DFT results

* S8VW3 [#25], under uniaxial strain of -0.8% in the [100] direction: GFN1-xTB (tight binding) calculated Eg 0.00 eV
* MoTe4W [#187]: HSE06@PBE calculated Eg 0.97 eV